According to r²SCAN+rVV10, a shorted capacitor of wurtzite Al0.67Sc0.33N (0001) between Pt(111) electrodes (8 cation planes thick, ordered alloy with zigzag chains of the rarer cation, fcc Pt strained to fit the film, abrupt single-domain model, polarized from bottom to top, with one added N atom in the layer of cation plane 2 from the bottom, one per 55 Å², neutral cell, planes counted from the interface that the polarization points away from) (remark: not checked against measurements) has a mean cation Bader charge in cation plane 1 of 2.23 e, a mean cation Bader charge in cation plane 2 of 2.22 e, a mean cation Bader charge in cation plane 3 of 2.23 e, a mean cation Bader charge in cation plane 4 of 2.23 e, a mean cation Bader charge in cation plane 5 of 2.23 e and a mean cation Bader charge in cation plane 6 of 2.23 e.